Simulation summary

ZrV₂N [#65] by DFT-r2SCAN => density of electronic states g(E) within roughly 0.2 eV on either side of the Fermi level 0.972 states/eV per atom, ⟨v_F⟩ 2.104 10⁵ m/s